Ce$_{2}$Al$_{3}$Ge$_{4}$ [#64] by DFT-r2SCAN => per-atom electron population of the occupied Ge(4s) states 1.3, E$_{F}$-referenced center of mass of the occupied Ge 4s partial DOS -8.76 eV, per-atom electron population of the occupied Ge(4p) states 2.8, E$_{F}$-referenced center of mass of the occupied Ge 4p partial DOS -3.23 eV
Li$_{3}$CuNp$_{2}$S$_{6}$ [#12] by DFT-r2SCAN => per-atom electron population of the occupied Cu(3d) states 9.8, VBM-referenced center of mass of the occupied Cu 3d partial DOS -1.23 eV, per-atom electron population of the occupied Np(6d) states 2.3, per-atom electron population of the occupied Np(5f) states 3.9, VBM-referenced center of mass of the occupied Np 5f partial DOS -1.26 eV, per-atom electron population of the occupied S(3p) states 4.7